DFT results

Task: estimate the DFT-r2SCAN result for the (100) surface of C15 LuRh2 (Fd-3m).
Answer: specific surface energy 1.97 J/m²

Task: estimate the DFT-r2SCAN result for the (111) CsCl-type PdAl surface.
Answer: specific surface energy 1.56 J/m²

Q: What does DFT-r2SCAN give for the (111) antiperovskite Mn$_{3}$ZnN surface?
A: The specific surface energy is 1.69 J/m².

Task: estimate the DFT-r2SCAN result for the (0001) ScZrNi$_{2}$Sn$_{2}$ surface (#160) (nonmagnetic calculation).
Answer: specific surface energy 1.51 J/m²

Task: estimate the r2SCAN+rVV10 result for the (101) Bi$_{3}$O$_{2}$Cl$_{2}$F$_{3}$ surface (#2).
Answer: specific surface energy 0.37 J/m²

Task: estimate the DFT-r2SCAN result for the (111) surface of C15 TaV2 (Fd-3m).
Answer: specific surface energy 2.92 J/m²

Task: estimate the DFT-r2SCAN result for the (102) YMoC$_{2}$ surface (#62).
Answer: specific surface energy 1.80 J/m²

Q: What does DFT-r2SCAN give for the (111) Mn$_{3}$SbN surface (#115)?
A: The specific surface energy is 0.98 J/m².

Task: estimate the DFT-r2SCAN result for the (102) YWC$_{2}$ surface (#62).
Answer: specific surface energy 1.92 J/m²

Q: What does DFT-r2SCAN give for the (10$\bar{1}$2) hexagonal RhB surface?
A: The specific surface energy is 1.97 J/m².

Task: estimate the DFT-r2SCAN result for the (013) WNiIr surface (#44) (nonmagnetic calculation).
Answer: specific surface energy 2.89 J/m²

Q: What does DFT-r2SCAN give for the (110) Zr$_{3}$Cd surface (#123)?
A: The specific surface energy is 1.62 J/m².

Q: What does DFT-r2SCAN give for the (100) zinc-blende InSb surface?
A: The specific surface energy is 0.57 J/m².

Q: What does DFT-r2SCAN give for the (111) surface of CaF2 (Fm-3m)?
A: The specific surface energy is 0.49 J/m².
Experiment gives it a surface energy of 0.45 J/m² ((111) face, 298 K).

Task: estimate the DFT-r2SCAN result for the (001) TiMoB$_{2}$ surface (#38).
Answer: specific surface energy 3.46 J/m²

Task: estimate the DFT-r2SCAN result for the (110) Ruddlesden-Popper Sr$_{2}$TiO$_{4}$ surface.
Answer: specific surface energy 1.00 J/m²